DFT results

Crystal; System; Functional; Result
gaseous SiF3(NEt2)⁺; doublet, cation of: (diethylamino)trifluorosilane; ωB97X-D3(BJ); zero point energy (ZPE) 4.065 eV
gaseous IrF(NH2)⁺; triplet, cation of: amidofluoroiridium; ωB97X-D3(BJ); "zero point energy (ZPE) 0.761 eV; lowest harmonic vibrational wavenumber 119 cm-1; highest harmonic vibrational frequency 3528 cm-1"
gaseous SiI(NMe2); name: (dimethylamido)iodosilicon; ωB97X-D3(BJ); zero point energy (ZPE) 2.310 eV
gaseous Se(NMe2)(OH); name: (dimethylamido)(hydroxo)selenium; ωB97X-D3(BJ); zero point energy (ZPE) 2.653 eV